Calculated properties

C15 YIr₂ in Fd3̄m, No. 227, neutral Ir antisite on the Y site, simulation box of 24 atoms by LDA → near-Fermi-level density of states (DOS, window half-width ≈ 0.4 eV) 0.882 states/eV per atom
FePtNi₂ in Cmmm, No. 65, neutral Pt vacancy, simulation box of 32 atoms by PBEsol → near-Fermi-level density of states (DOS, window half-width ≈ 0.4 eV) 1.035 states/eV per atom, degree of spin polarisation around E_F -53.94 %, net μ_spin per cell 36.07 Bohr magnetons, highest spin moment of any atom 2.969 Bohr magnetons